DSH predicts that BeZn2S3 [Imm2, no. 44] has a calculated max. energy gap near E_F of 4.678 eV and a calculated E_gap (HOMO-LUMO) of 4.678 eV.

HSE06 gives a (11-20)-oriented RbLi2InCl6 surface [R-3, no. 148] (12.7 Å thick film) an ionization energy of 8.25 eV.

rVV10 predicts that Ag2CuAlSn [Fmm2, no. 42] has a theoretical density of 7.371 g/cm^3, an avg. NN distance r_NN of 2.787 angstrom, a length of lattice vector a of 4.165 angstrom, a unit-cell edge length b of 12.65 angstrom, a length of lattice vector c of 21.80 angstrom and an average distance d_avg from Sn to the 8 nearest atoms of 3.136 angstrom.

r2SCAN gives a (001)-oriented V2MoO6 surface [P42/mnm, no. 136] (12.3 Å thick film) an E_vac − E_F of 4.29 eV.

r2SCAN predicts that neutral N_i in Ta2V3Mo [R-3m, no. 166] (24-atom supercell) has a largest displacement of a host atom of 0.417 angstrom.

PET-OMat-S (machine-learned potential) gives NiCu5Al4 [Cm, no. 8] a formation energy of -0.22 eV/atom.

r2SCAN predicts that a neutral Al-on-As antisite (site 1 of 5) in In2GaAl2As5 [Imm2] (30-atom cell) has a net magnetic moment of the simulation cell (spin only) of 1.982 Bohr magnetons and a largest local spin magnetic moment μ_spin of 0.271 Bohr magnetons.

HSE06 predicts that Ru8PtRh3 [P-1, no. 2] (intermediate defect pair) has an electronic DOS in a window of about ±0.4 eV centered on the Fermi energy of 0.781 states/eV per atom.

PBE0-1/3 gives neutral Sr_i in Sr4RuGaO8 [Cmmm, no. 65] (28-atom supercell) (remark: not the ground state; doubtful) a calculated max. energy gap near E_F of 3.548 eV.

r2SCAN predicts that Ta2Mo4RuIr [Pmmm] has a bulk elastic modulus of 275 GPa.

HSE12s gives the (001) surface of Mg2NF [I41/amd] (5.0 Å film) a calculated minimum direct band gap of 2.885 eV.

PBEsol+D3(BJ) predicts that Mg3N2 (trimagnesium dinitride) [Ia-3, no. 206] (remark: doubtful: it includes the strain energy of another functional's geometry) has a formation energy of -0.90 eV/atom. In the lab, Mg3N2 (Ia-3) shows a formation enthalpy of -461.2 kJ/mol, or -0.956 eV/atom (298 K).

HSE06 predicts that Cu2Ag7 [P-31m, no. 162] has a calculated energy gap of 0.00 eV.

mBEEF predicts that a (10-10)-oriented CaPt2In surface [P63/mmc, no. 194] (7.9 Å thick film) has a calculated energy gap of 0.00 eV.

OFR2 gives NbCu2 [P63/mmc, no. 194] an electronic DOS in a window of about ±0.4 eV centered on the Fermi energy of 1.096 states/eV per atom.

MS-PBEl predicts that a (110)-oriented Pt5Ag surface [P4/mmm, no. 123] (5.9 Å thick film) has an electronic DOS in a window of about ±0.2 eV centered on the Fermi energy of 1.520 states/eV per atom.

PBEsol predicts that a (10-10)-oriented Y3CoAl3Sn2 surface [P-62m, no. 189] (18.6 Å thick film) has an E_vac − E_F of 3.60 eV.

N12 gives neutral V_Ta (site 2 of 2) in ZrTa3C4 [Pmmm, no. 47] (32-atom cell, chemical potentials of the pure elements) (remark: doubtful: it includes the strain energy of another functional's geometry) a formation energy of 5.97 eV.

r2SCAN predicts that Zn8AgSe9 [R3m] (far pair) has a calculated max. energy gap near E_F of 1.670 eV and a calculated E_gap (HOMO-LUMO) of 0.000 eV.

r2SCAN predicts that a (11-20)-oriented LuAuSi surface [P-6m2, no. 187] (4.3 Å thick film) has an avg. NN distance r_NN of 2.641 angstrom, a slab thickness between the outermost nuclei of 2.476 angstrom and a closest atom–atom distance of 2.535 angstrom.

r2SCAN predicts that W_Ti (site 4 of 5) in Ti5VC2N4 [Cm, no. 8] (substitution level 1/15) has an electronic DOS in a window of about ±0.4 eV centered on the Fermi energy of 0.392 states/eV per atom.

HSE06 predicts that Bi_Te (site 2 of 5) in In7Te10 [R32, no. 155] (substitution level 1/20) has a calculated max. energy gap near E_F of 1.229 eV and a calculated E_gap (HOMO-LUMO) of 0.000 eV.

r2SCAN gives neutral V_Mn in MnFePt2Ni4 [Pmm2, no. 25] (32-atom cell, chemical potentials of the pure elements) a formation energy of 2.48 eV.

PBEsol gives a (101)-oriented Mo4BSi surface [P4/mcc, no. 124] (5.5 Å thick film) an electronic DOS in a window of about ±0.2 eV centered on the Fermi energy of 0.677 states/eV per atom.

PBEsol predicts that Sn_In in Yb3InC [Pm-3m, no. 221] (substitution level 1/8) has an electronic DOS in a window of about ±0.4 eV centered on the Fermi energy of 5.409 states/eV per atom.

MS0 predicts that Cr15Sb [Immm] (close pair) has an electronic DOS in a window of about ±0.4 eV centered on the Fermi energy of 0.693 states/eV per atom.

SCAN gives Ir substituting for S in GaS [R-3m] (1 in 14) (remark: doubtful: it includes the strain energy of another functional's geometry) a substitution energy E_sub of 4.04 eV.

r2SCAN gives Zn3Al3As2PS3 [Cm] an arithmetic mean of the Voigt and Reuss shear moduli of 41.72 GPa, an E_Hill of 106.2 GPa, an ω_max(Γ) of the simulation cell of 449.1 1/cm, a Poisson's ratio ν_H in the Hill approximation of 0.272, a polycrystalline longitudinal elastic wave velocity v_l of 6.016 km s⁻¹ and a polycrystalline transverse sound velocity of 3.365 km s⁻¹.

MACE-MPA-0 (machine-learned potential) gives the (10-10) surface of Mg3PtGa3Ge2 [P-62m] (11.7 Å film) a γ_surf of 0.67 J/m2.

rVV10 predicts that Sb_S in SO3 (sulfuric anhydride) [P21/c, no. 14] (x_Sb = 25%) has a net magnetic moment of the simulation cell (spin only) of 1 Bohr magnetons and a largest local spin magnetic moment μ_spin of 0.531 Bohr magnetons.

r2SCAN predicts that the (010) facet of NiWO4 (nickel(II) tungstate) [P21/c, no. 14] (9.3 Å thick film) has an ionization energy of 7.50 eV.

PBEsol predicts that Ag2B2SSe3 [C2, no. 5] has an electron band mass of 0.29 m₀.